Calculated properties

rVV10 gives a phosphorus substitutional on oxygen (P_O) in triclinic Br₄OTlW (No. 2) (1 in 4) a density of states within about 0.4 eV of the Fermi level of 0.500 states/eV per atom. r2SCAN predicts that rhombohedral FeMn₃Mo₂ (No. 166) (remark: doubtful: the average over energy may be far from the value at the Fermi level itself, and can even change the other way) has a density of states within about 0.4 eV of the Fermi level of 0.995 states/eV per atom. LDA predicts that orthorhombic HgIn₄Se₃ (No. 31) has a density of states within about 0.4 eV of the Fermi level of 0.096 states/eV per atom. r2SCAN gives orthorhombic AlAu₂Sr (No. 63) a density of states within about 0.4 eV of the Fermi level of 0.419 states/eV per atom. r2SCAN gives a neutral vacant cobalt site (Va_Co) in tetragonal Co₂CrGa (No. 123) (32-atom cell) a density of states within about 0.4 eV of the Fermi level of 0.828 states/eV per atom. PBEsol predicts that a gallium substitutional on zirconium (Ga_Zr) in rhombohedral OZr₃ (No. 167) (1 in 24) has a density of states within about 0.4 eV of the Fermi level of 0.634 states/eV per atom. r2SCAN gives a neutral boron interstitial defect (Bᵢ) in monoclinic HfMo₂N₂Ti (No. 6) (24-atom cell) a density of states within about 0.4 eV of the Fermi level of 0.442 states/eV per atom. WC gives orthorhombic PSb₂Y₃ (No. 69) a density of states within about 0.4 eV of the Fermi level of 0.139 states/eV per atom.